Simulation summary

r²SCAN run on P42/nmc tetragonal HfO₂, Lu on 6.25% of cation sites, compensating O vacancies on 1.56% of O sites, clamped to the polar phase's (111) plane at +2% biaxial strain, in its own lowest orientation, one quasi-random Hf30Lu2O63 cell (remark: not checked against measurements; the tetragonal cell is distorted, and is tetragonal only on average) finished: shortest edge of the pseudocubic cell = 5.099 Å, middle edge of the pseudocubic cell = 5.109 Å, longest edge of the pseudocubic cell = 5.217 Å
LDA run on La,W co-doped antipolar orthorhombic Pbca Hf₀.₅Zr₀.₅O₂ with 6.25% La and 3.12% W on the cation sites, stress-free, one quasi-random Zr15Hf14La2WO64 cell (remark: not checked against measurements) finished: energy relative to the polar Pca21 phase = -16.4 meV per formula unit
r²SCAN run on hexagonal La2O3 (space group P-3m1), Hf on La's site next to interstitial O, charge +1, at a 6-fold site of O, C1 symmetry, atom: the defect's O, with 1 O, 1 Hf and 3 La as neighbours finished: on-site force constant (stiffest axis, with all other atoms held) = 27.8 eV/Å², on-site force constant (middle axis, with all other atoms held) = 9.38 eV/Å², on-site force constant (softest axis, with all other atoms held) = 5.07 eV/Å²
transition-state theory on rev-vdW-DF2//r2SCAN+rVV10 run on Ge(111), with one H on each top Ge atom, etch step (*Ge)SiBr3 + HF(g) → *GeH + SiBr3F(g) (HF breaking the last Si-Ge back bond), 1.25 nm² cell (remark: r2SCAN+rVV10 missed its lab check on barriers) finished: log10 of the rate of crossing the barrier in s⁻¹ (from the gas at 1 Torr, per free site, 25 °C) = -22.2, log10 of the rate of crossing the barrier in s⁻¹ (from the gas at 1 Torr, per free site, 250 °C) = -11.6, log10 of the rate of crossing the barrier in s⁻¹ (from the gas at 1 Torr, per free site, 600 °C) = -5.8, log10 of the rate constant of crossing the barrier in s⁻¹ (from the adsorbed state, 25 °C) = -16.3, log10 of the rate constant of crossing the barrier in s⁻¹ (from the adsorbed state, 250 °C) = -4.5
r²SCAN run on amorphous In-Ga-Zn-O (In:Ga:Zn = 1:4:1), Zn atom (bonded to 4 O; 3.64 Å from the defect) at an O vacancy holding one H (charge +1; as H on metal; the missing O was bonded to 1 In, 1 Ga and 1 Zn; nearest metals Ga at 2.1 Å, Zn at 2.1 Å, In at 2.7 Å, Ga at 2.7 Å and Zn at 3.1 Å) (remark: such values missed their lab check; a learned potential made the glass) finished: quadrupole coupling C_Q of ⁶⁷Zn = 21.8 MHz, field-gradient asymmetry η = 0.77
r²SCAN run on gallium zinc oxide (amorphous, 5 Ga per 1 Zn), Ga atom (bonded to 5 O; to 4 O without the defect; 3.15 Å from the defect) at an O vacancy holding one H (charge +1; as H on metal; the missing O was bonded to 3 Ga; nearest metals Ga at 1.7 Å, Ga at 2.7 Å, Ga at 2.8 Å, Ga at 3.1 Å and Ga at 3.4 Å) (remark: such values missed their lab check; a learned potential made the glass) finished: quadrupole coupling C_Q of ⁷¹Ga = -15.4 MHz, field-gradient asymmetry η = 0.61
LDA run on wurtzite ZnS with 8.33% Mg on the cation sublattice, stress-free, one quasi-random Zn44Mg4S48 cell, uniform polarization reversal through the layered hexagonal structure finished: spontaneous polarization (half the charge switched along c) = 65.2 μC/cm²
r²SCAN run on amorphous In-Ga oxide (In:Ga = 3:1), In atom (bonded to 6 O; 3.83 Å from the defect) at an O vacancy (charge +2; the missing O was bonded to 2 In and 1 Ga; nearest metals Ga at 2.3 Å, In at 2.5 Å, In at 2.5 Å, Ga at 2.6 Å and In at 2.9 Å) (remark: such values missed their lab check, which had only other elements; a learned potential made the glass) finished: quadrupole coupling C_Q of ¹¹⁵In = 73 MHz, field-gradient asymmetry η = 0.67
r2SCAN + one-dimensional multiphonon theory with HSE06 coupling run on HfO2 (space group Pca21), Si on Hf's site, net spin 1 μB at charge +1 and 0 μB at charge 0 (remark: from an extrapolated curve; such values missed their lab check badly, and real capture can be far faster) finished: direct multiphonon capture cross-section at 300 K (hole capture at charge 0) = 1.9e-17 cm²
binary-encounter-Bethe (BEB) theory on G0W0 levels//ωB97X-D3(BJ) run on gaseous SnMe3(dmae), name: (2-dimethylaminoethoxo)trimethyltin (remark: not checked against measurements) finished: total electron-impact ionization cross section at 70 eV = 30.0 Å², total electron-impact ionization cross section at 100 eV = 29.1 Å², total electron-impact ionization cross section at 200 eV = 22.8 Å², total electron-impact ionization cross section at 500 eV = 13.3 Å², total electron-impact ionization cross section at 1000 eV = 8.02 Å²
r²SCAN run on CdTe (space group F4̄3m), Sn on Cd's site at the Te core of the 30° Shockley partial, Burgers vector 1/6⟨112⟩, line along ⟨110⟩, glide plane (111), lowest core structure found, one defect per 18.5 Å of line (remark: this method missed its lab check in Si; includes the potential of a charged line, which depends on the cell) finished: binding energy to the dislocation (positive if they attract, Fermi level 0.51 eV above the valence band) = 0.91 eV, binding energy to the dislocation (positive if they attract, Fermi level 1.12 eV above the valence band) = 0.45 eV
r2SCAN+rVV10 run on a-SiOCN containing 11 at.% H (Si₄₀O₄₀N₁₈C₁₀H₁₄ cell), reaction Si-N + CH3OH → Si-OCH3 + H-N of one molecule with one Si-N bond, at one 1.75 Å bond picked for a low product, with the attacked Si bonded to 2 O and 2 N, and the leaving N to 3 Si at angles of 125° and 126° to the bond, in the product (remark: the glass is a bond-switching model) finished: distance from the attacked Si to the leaving N = 3.33 Å, distance from the attacked Si to the molecule's O = 1.61 Å, distance from the molecule's O to the transferred H = 3.22 Å, distance from the leaving N to the transferred H = 1.01 Å
DD-r2SCAN run on HfSiO₄ (space group I4₁/amd), B–Ti defect pair (B_Si–Ti_Hf), in its lowest form at each charge (remark: the pair may not be bound; not checked against measurements) finished: relaxation volume (charge -3, Fermi level at the valence band top) = 1.8 Å³, relaxation volume (charge -3, Fermi level at the conduction band bottom) = -9.9 Å³
PW6B95-D3(BJ)//ωB97X-D3(BJ) run on entrance-channel complex of the gas-phase Ta(CH₃)₃Cl₂ + Zn(C₂H₅)₂ → Ta(C₂H₅)(CH₃)₃Cl + Zn(C₂H₅)Cl exchange reaction, singlet (remark: not checked against measurements) finished: enthalpy at 298 K relative to the separated reactants = -20.0 kJ/mol
HSE06 run on diamond cubic Si (space group Fd-3m), O on Si's site, net spin 1 μB at charge +1 and 0 μB at charge 0 (remark: it has rearranged away from the named sites; a lower electronic state was found; from an extrapolated curve; such values missed their lab check) finished: relaxation energy (charge +1, from the geometry of charge 0) = 0.66 eV
r²SCAN run on Ru (space group P6₃/mmc), C-H pair (interstitial C and interstitial H), 96-site supercell, 5.16 Å apart, sharing no host neighbours, C beside 6 Ru, H beside 6 Ru finished: change in the relaxation volume on pairing = 0.0 Å³, largest displacement of a host atom = 0.11 Å, Bader charge of C = -0.84 e, shortest C-Ru distance = 1.99 Å, Bader charge of H = -0.20 e, shortest H-Ru distance = 1.93 Å